Compound & Space group & Case & Method & Remark & Formation energy [eV] \\
\hline
ordered HfSe$_{1.5}$Te$_{0.5}$ & No. 6 & neutral $\mathrm{V_{Te}}$ defect, 24-atom host supercell, chemical potentials taken from the elemental phases & HSE06+D3(BJ) & doubtful: it includes the strain energy of another functional's geometry & 3.45 \\
orthorhombic CsPbCl3 & Pnma & neutral Cl vacancy (site 1 of 2), 40-atom cell, from the pure elements & r2SCAN+rVV10 & doubtful & 3.67 \\
magnesium cadmium zinc telluride (MgCd$_{2}$ZnTe$_{4}$) & No. 25 & neutral $\mathrm{V_{Zn}}$ defect, 32-atom host supercell, chemical potentials taken from the elemental phases & SevenNet-0+D3(BJ) (machine-learned potential) & - & 1.29 \\
Al$_{4}$CN$_{2}$O & No. 121 & neutral $\mathrm{V_{O}}$ defect, 40-atom host supercell, chemical potentials taken from the elemental phases & r2SCAN+D3(BJ) & - & 7.03 \\